Simulation summary

Calculations on Cd on Si's site in 3C-SiC [F-43m] (charge -2, no free-carrier scattering, 1e20 defects/cm³) with HSE06 (partly with r2SCAN force constants) + T-matrix and Boltzmann transport (remark: the same calculation in r2SCAN missed its lab check on dopants that give free carriers; from a small supercell, whose images affect the defect strongly) yield a mean rate of pure mass-difference scattering of phonons by defects at 2 THz of 0.75 ns⁻¹, a mean rate of pure mass-difference scattering of phonons by defects at 3 THz of 5.8 ns⁻¹, a mean rate of pure mass-difference scattering of phonons by defects at 4 THz of 39 ns⁻¹, a mean rate of pure mass-difference scattering of phonons by defects at 6 THz of 340 ns⁻¹, a mean rate of pure mass-difference scattering of phonons by defects at 8 THz of 85 ns⁻¹ and a mean rate of pure mass-difference scattering of phonons by defects at 12 THz of 59 ns⁻¹.